DFT results

AlCoO₃ [R3̄, no. 148] was studied in AM05, where its electron band mass equals 1.66 m0.
Within r²SCAN, PbCu₂O₂ [C2/c, no. 15] is found to have an electron band mass of 0.41 m0.
ZrLi₂SeO₆ [R3, no. 146] was studied in r²SCAN, where its electron band mass equals 0.81 m0.
monoclinic zirconium oxide (-1.5% uniaxial strain along [010]) was studied in PBEsol (remark: doubtful), where its electron band mass equals 1.88 m0.
ZrHf₃Ba₄O₁₀S₂ [P4mm, no. 99] (+2% biaxial strain in the (001) plane, other dimensions held) was studied in PBE, where its electron band mass equals 0.61 m0.
Within LDA, TaBiF₈ [Cmmm, no. 65] (at 1.5 GPa) is found to have an electron band mass of 1.07 m0.
Within PBEsol, Pb₃MgS₂Se₂ [Cm, no. 8] is found to have an electron band mass of 0.22 m0.
Within PBE, SnMgSi₂O₇ [C2, no. 5] is found to have an electron band mass of 0.45 m0.
titanium(IV) oxide [P3₁21, no. 152] (+0.5% uniaxial strain along [0001]) was studied in GFN1-xTB (tight binding), where its electron band mass equals 2.04 m0. In the lab, unstrained TiO2 (anatase, I41/amd) shows an electron mass of 1 m_e (approximate).
Within LDA, NaPF₄ [R3̄m, no. 166] (remark: doubtful) is found to have an electron band mass of 2.24 m0.
Within PBEsol, α-Sr3P2O8 [R-3m] is found to have an electron band mass of 0.44 m0.
Within vdW-DF-C09, GeSi₅N₈ [Pm, no. 6] is found to have an electron band mass of 0.51 m0.
Within PBEsol, HfZrSn₂O₆ [Pmm2, no. 25] (on the lattice of Ge2ZrHfO6) is found to have an electron band mass of 0.31 m0.
InCu₂ScO₄ [C2/m, no. 12] (-3% biaxial strain in the (010) plane) was studied in LDA, where its electron band mass equals 0.51 m0.
ScCu2AlO4 [C2/m] was studied in PBEsol, where its electron band mass equals 0.66 m0.
Within PBEsol, MgCa₂F₆ [Immm, no. 71] is found to have an electron band mass of 0.54 m0.